Q: What does r²SCAN give for In$_2$B$_5$P$_3$As$_4$ [R3m, #160]?
A: The heat of formation is 0.03 eV per atom.

Q: What does HSE give for Mg$_2$Pd$_3$Sb [P$\bar{3}$m1, #164]?
A: The calculated band gap is 0.00 eV.